Simulation summary

the gas-phase reaction cyclo[CH2CH2CH2CHCH] → CpH + H2
functional: RPBE//PBE0-D3(BJ)
remark: the same calculation in ωB97M-V missed its lab check on main-group barriers
activation enthalpy at 298 K (one step): 214.5 kJ/mol

gas-phase reaction Si(nPr)Cl3 + HF → Si(nPr)FCl2 + HCl
functional: PBE0-D3(BJ)
remark: not checked against measurements; the barrier from the reactants' complex may be much higher
activation enthalpy at 298 K (one step, from separated reactants): 110.9 kJ/mol
activation entropy at 298 K and 1 bar (one step, from separated reactants): -146 J/(mol K)

MoBr4 + NH3 → MoH(NH2)Br4 (gas phase, oxidative addition)
functional: PBE0-D3(BJ)//ωB97X-D3(BJ)
remark: the same calculation in ωB97M-V missed its lab check on activation energies
activation enthalpy at 298 K (from separated reactants, singlet path): 155.4 kJ/mol

gas-phase reaction Ta(NEt2)5 → TaH(NEt2)4 + EtN=CHMe
functional: PBE0-D3(BJ)
remark: not checked against measurements
activation enthalpy at 298 K (one step): 157.0 kJ/mol
activation entropy at 298 K and 1 bar (one step): 3 J/(mol K)